First-principles data

With PBEsol, we obtain for NbGeP [P4/nmm, No. 129] a lowest optical phonon at the zone centre (negative if imaginary) of 107.3 cm⁻¹.
With r2SCAN, we obtain for Ag2Cu2InSn [I4mm] (on the lattice of Pd2Cu2InSn) a lowest optical phonon at the zone centre (negative if imaginary) of 67.90 cm⁻¹.
Calculations on L12 TiPd3 [Pm-3m, No. 221] (+3% uniaxial strain along [111], other dimensions held) with MEAM (force field) yield a lowest optical phonon at the zone centre (negative if imaginary) of 118.1 cm⁻¹.
Calculations on AgMn2InTe4 [I-42m, No. 121] (+0.75% biaxial strain in the (001) plane) with PBEsol yield a lowest optical phonon at the zone centre (negative if imaginary) of 36.09 cm⁻¹.
Calculations on ordered InGa0.5Al0.5O3 [P-6m2, No. 187] with PBEsol yield a lowest optical phonon at the zone centre (negative if imaginary) of 87.41 cm⁻¹, a mean electronic relative permittivity of 4.232, a mean lattice thermal conductivity at 300 K of 21.52 W/(m K), a lattice thermal conductivity across the c axis at 300 K of 22.99 W/(m K), a mean lattice thermal conductivity at 300 K with a single isotope of each element of 21.59 W/(m K) and a long-wavelength refractive index (mean over directions) of 2.057.
Calculations on Ta3N [P-6m2, No. 187] with r2SCAN yield a lowest optical phonon at the zone centre (negative if imaginary) of -62.41 cm⁻¹.
Calculations on Sb3P [P-1, No. 2] with r²SCAN+D3(BJ) yield a lowest optical phonon at the zone centre (negative if imaginary) of 45.04 cm⁻¹.
With HSE06, we obtain for MgBi4O8 [P-1, No. 2] (+2% biaxial strain in the (001) plane) a lowest optical phonon at the zone centre (negative if imaginary) of 30.87 cm⁻¹.
Calculations on Ta4VCN4 [P3m1, No. 156] with MACE-MPA-0 (machine-learned potential) yield a lowest optical phonon at the zone centre (negative if imaginary) of 52.04 cm⁻¹.
With PET-OMat-S (machine-learned potential), we obtain for Pb2Fe2OS2F2 [I4/mmm, No. 139] (-1% biaxial strain in the (001) plane) a lowest optical phonon at the zone centre (negative if imaginary) of 37.91 cm⁻¹.
With PBEsol, we obtain for Al6As5Sb [Pmm2] a lowest optical phonon at the zone centre (negative if imaginary) of 55.64 cm⁻¹.
With HSE06, we obtain for NiAs-type RhBi a lowest optical phonon at the zone centre (negative if imaginary) of 104.9 cm⁻¹.
Calculations on Sc2N [P6_3mc, No. 186] with r2SCAN yield a lowest optical phonon at the zone centre (negative if imaginary) of 57.63 cm⁻¹.
Calculations on W2Al [I4/mcm, No. 140] with PBEsol yield a lowest optical phonon at the zone centre (negative if imaginary) of 93.16 cm⁻¹, a resistivity from phonons at 300 K (in the basal plane) of 84.39 μΩ cm, a resistivity from phonons at 300 K (along c) of 33.82 μΩ cm, an electron-phonon coupling constant λ of 0.617 and an electrons' mean free path at 300 K of 2.805 nm.
Calculations on ZrScInAl [I4/mmm] with r2SCAN yield a lowest optical phonon at the zone centre (negative if imaginary) of 106.3 cm⁻¹.
Calculations on barium zinc oxide [Cmcm, No. 63] (at 8 GPa) with HSE06 (remark: doubtful: differences from other cells or methods may come from unequal k-meshes, smearings or other settings) yield a lowest optical phonon at the zone centre (negative if imaginary) of 91.18 cm⁻¹.
Calculations on Si3C2 [Cm, No. 8] (+0.8% biaxial strain in the (001) plane) with MEAM (force field) (remark: doubtful: it relaxed to a cell whose proportions differ from the given one's by over 8%) yield a lowest optical phonon at the zone centre (negative if imaginary) of -221.3 cm⁻¹.
With HSE06, we obtain for PbLaS2F [P4/nmm, No. 129] (on the lattice of BaLaS2F) a lowest optical phonon at the zone centre (negative if imaginary) of -73.55 cm⁻¹.
Calculations on Si5C3Ge2 [I-4m2] (-0.8% biaxial strain in the (001) plane) with r2SCAN yield a lowest optical phonon at the zone centre (negative if imaginary) of 86.44 cm⁻¹.
With r2SCAN, we obtain for MoPt2-type VNi2 (-0.8% biaxial strain in the (001) plane) a lowest optical phonon at the zone centre (negative if imaginary) of 194.7 cm⁻¹.
Calculations on CsBaAs [P4/nmm, No. 129] with PET-OMAD-S (machine-learned potential) yield a lowest optical phonon at the zone centre (negative if imaginary) of 17.25 cm⁻¹.
Calculations on ordered In0.6Ga0.2Al0.2N [R3m, No. 160] (+3% biaxial strain in the (10-10) plane) with PBEsol yield a lowest optical phonon at the zone centre (negative if imaginary) of 57.20 cm⁻¹.
Calculations on TaW4Mo [Cmm2, No. 35] with PBEsol yield a lowest optical phonon at the zone centre (negative if imaginary) of 64.01 cm⁻¹, an electron-phonon coupling constant λ of 0.247 and an electrons' mean free path at 300 K of 17.95 nm.
With PET-OMat-S (machine-learned potential), we obtain for Ti2TaC3 [P-3m1] a lowest optical phonon at the zone centre (negative if imaginary) of 139.0 cm⁻¹.
With SevenNet-l3i5 (machine-learned potential), we obtain for CdY2PbO6 [R3] (on the lattice of CdBi2PbO6) a lowest optical phonon at the zone centre (negative if imaginary) of 62.41 cm⁻¹.
Calculations on ScW [P4/nmm, No. 129] with PBEsol yield a lowest optical phonon at the zone centre (negative if imaginary) of 112.6 cm⁻¹, a resistivity from phonons at 300 K (in the basal plane) of 15.48 μΩ cm, a resistivity from phonons at 300 K (along c) of 37.35 μΩ cm, an electron-phonon coupling constant λ of 0.234 and an electrons' mean free path at 300 K of 8.455 nm.
Calculations on CO2 [P42/mnm] with HSE06+D3 yield a lowest optical phonon at the zone centre (negative if imaginary) of 88.17 cm⁻¹.
Calculations on K2ScInI4Br2 [P-1, No. 2] with SevenNet-l3i5 (machine-learned potential) yield a lowest optical phonon at the zone centre (negative if imaginary) of 27.81 cm⁻¹.
Calculations on aluminium antimonide [F-43m, No. 216] (+1.5% biaxial strain in the (110) plane) with PBEsol yield a lowest optical phonon at the zone centre (negative if imaginary) of 301.6 cm⁻¹.
Calculations on Pb2SnBr6 [R-3m, No. 166] with r²SCAN+rVV10 yield a lowest optical phonon at the zone centre (negative if imaginary) of 15.44 cm⁻¹.
With r2SCAN, we obtain for NiPtF6 [R-3, No. 148] a lowest optical phonon at the zone centre (negative if imaginary) of 158.4 cm⁻¹.
With r2SCAN, we obtain for ZrIrCu [Cmcm] (at 20 GPa) a lowest optical phonon at the zone centre (negative if imaginary) of 98.76 cm⁻¹.